First-principles data

| Crystal | Symmetry | Theory | Optical refractive index |
|---|---|---|---|
| K2TiS3 | No. 63 | r2SCAN, of the electrons alone | 2.170 |